Simulation summary

According to DFT (r2SCAN), Ta$_{6}$HfO$_{12}$ in Imm2 (wavelength: 555, thickness: 200) has a yellowness (b*) of 2, a CIELAB chroma of 2, a total solar absorptance of a smooth, flat surface of 71 %, a visible light transmittance of a film 200 nm thick of 1 %, a width of the photon-energy range with indefinite permittivity of 0.20 eV and a variation of reflectance R with polarisation at 555 nm of 9 points.
According to DFT (r2SCAN), K6AlO3 in C2/m (wavelength: 633, thickness: 10) has a yellowness (b*) of 71, a CIELAB chroma of 72, a total solar absorptance of a smooth, flat surface of 43 %, a visible light transmittance of a film 10 nm thick of 96 %, a width of the photon-energy range with indefinite permittivity of 0.00 eV and a variation of reflectance R with polarisation at 633 nm of 24 points.